Calculated properties

Formula  Space group  Functional  Result
Cs2Cu2Si8O19  P2_1/m  r²SCAN+U  average Bader charge of Cs 0.91 e; average Bader charge of Cu 1.25 e; average Bader charge of Si 3.34 e; average Bader charge of O -1.64 e
TaPd9Al2  P4/mmm  DFT (r2SCAN)  average Bader charge of Ta 1.64 e; average Bader charge of Pd -0.55 e; average Bader charge of Al 1.66 e
K2Se2O7  C2/c  DFT (r2SCAN)  average Bader charge of K 0.90 e; average Bader charge of Se 2.90 e; average Bader charge of O -1.09 e
MgCr2(PO4)2  P-1  r²SCAN+U  average Bader charge of Mg 1.79 e; average Bader charge of Cr 1.51 e; average Bader charge of P 3.88 e; average Bader charge of O -1.57 e
MgCuSi  Imm2  DFT (r2SCAN)  average Bader charge of Mg 1.63 e; average Bader charge of Cu -0.75 e; average Bader charge of Si -0.88 e
Y2Rh3PtIn2  P3m1  DFT (r2SCAN)  average Bader charge of Y 1.74 e; average Bader charge of Rh -0.99 e; average Bader charge of Pt -1.34 e; average Bader charge of In 0.41 e
Sc3Ni2Al4  P-6  DFT (r2SCAN)  average Bader charge of Sc 1.47 e; average Bader charge of Ni -2.48 e; average Bader charge of Al 0.13 e
Rb6H2I3Br  C2/m  r²SCAN+rVV10  average Bader charge of Rb 0.81 e; average Bader charge of H -0.79 e; average Bader charge of I -0.81 e; average Bader charge of Br -0.84 e